Computed values

| compound | system | method | remark | core-level W 4f7/2 binding energy (from the Fermi level, calibrated to one measured line) [eV] | core-level W 4f7/2 binding-energy shift (relative to the substrate's own line) [eV] | initial-state part of the W 4f7/2 shift (relative to the substrate's own line) [eV] | final-state (screening) part of the W 4f7/2 shift (relative to the substrate's own line) [eV] |
|---|---|---|---|---|---|---|---|
| bare (110)-oriented tungsten surface | surface W atom (bonded to 10 W, and to N of the adsorbate; 0.1 Å above the adsorbate-free surface's top heavy atom; one of 2 alike) beside intact adsorbed 1,2,4-triazole, coverage 0.88 × 10¹⁴ cm⁻² | r2SCAN ΔSCF on r2SCAN+rVV10 geometries | its lab check passed, but had no case like this | 31.32 | -0.07 | 0.09 | -0.16 |